GeSi2O6 (C222), 2 GPa / DFT (PBE) / volume 15 Å³ per atom
Ge5Si3 (P3m1) / HSE06@PBE / computed smallest direct gap 0.951 eV